Computed values

Crystal, Space group, System, Functional, Minimum optical phonon frequency ω_min at the Γ point (imaginary modes negative) [1/cm]
Ba3NiO4, I4/mmm, in the unit cell of Ba3PtO4, DFT (r2SCAN), 34.04